DFT results

RbKCl2 in P4/mmm by MACE-MPA-0 (machine-learned potential) → formation energy -2.04 eV per atom
monoclinic gallium sesquioxide by WC → formation energy -2.00 eV per atom; vs expt.: formation enthalpy -255.8 kcal/mol, or -2.219 eV/atom (298 K, combustion)
zinc-blende HgSe in F-43m by PET-OMAD-S (machine-learned potential) → formation energy -0.20 eV per atom; vs expt.: formation enthalpy -60 kJ/mol, or -0.311 eV/atom (α, 298.15 K, third-law evaluation, gas flow vapour pressure)
Ag2BrI in C2/m by revPBE (remark: doubtful: it includes the strain energy of another functional's geometry) → formation energy -0.32 eV per atom
CdGeSe2 in R3m by rev-vdW-DF2 → formation energy -0.19 eV per atom
NaAg3Li4S4 in P-43m by PBE+D3(BJ) → formation energy -0.86 eV per atom
ordered InTe0.5Se0.5, nanosheet by LAK (remark: doubtful: it includes the strain energy of another functional's geometry) → formation energy -0.58 eV per atom
ordered SnAs0.75P0.25 in Pm-3m by PBEsol → formation energy -0.10 eV per atom
HfZrTiMoSi8 in P2 by AM05 → formation energy -0.65 eV per atom
VMoCoNi3 in C2 by revPBE → formation energy -0.11 eV per atom
ordered Al0.5Ga0.5Sb in C222 by PBE → formation energy 0.06 eV per atom
Na3Cu2F5 in I4/mmm by PET-MAD-S 1.6 (machine-learned potential) → formation energy -2.18 eV per atom